| Crystal | System | Method | Remark | Change in adsorption energy relative to the clean surface (positive = weaker binding) [eV] |
|---|---|---|---|---|
| H₂(ads) on NH-precovered Mo(110) with a NH areal density of 12.5 × 10^14 cm⁻² | 1.12 nm² cell | r²SCAN+rVV10//rev-vdW-DF2 | the same calculation in rev-vdW-DF2 missed its lab check on clean surfaces; it may split as it lands; it binds differently on the clean surface | 0.38 |
| N2O adsorbed on Rh(111) precovered with 2.5 Me-amd per nm² | 1.57 nm² cell, Me-amd: N,N'-dimethylacetamidinate | optB88-vdW//rev-vdW-DF2 | the same calculation in rev-vdW-DF2 missed its lab check on clean surfaces; the clean surface's cell may differ in width | -0.42 |
| CH₃CH₂I(ads) on Ir(111) (1.9 CH3C5H4/nm² preadsorbed) | 1.61 nm² cell | optB88-vdW//rev-vdW-DF2 | the same calculation in rev-vdW-DF2 missed its lab check on clean surfaces; the clean surface's cell may differ in width | 0.08 |
| N₂ adsorbed on Ru(0001) precovered with 0.6 cymene per nm² | 1.59 nm² cell, cymene: p-cymene | r²SCAN+rVV10//rev-vdW-DF2 | the same calculation in rev-vdW-DF2 missed its lab check on clean surfaces; the clean surface's cell may differ in width | 0.00 |
| SiH₃SiHSiH₃ on Si-terminated Mo₃Si(110) with 3.7 preadsorbed PF₃ per nm² | 1.35 nm² cell | r²SCAN+rVV10//rev-vdW-DF2 | the same calculation in rev-vdW-DF2 missed its lab check on clean surfaces; the layer rearranges into a higher form than its reference, and a lower one may exist; an adsorbate has partly split | 0.98 |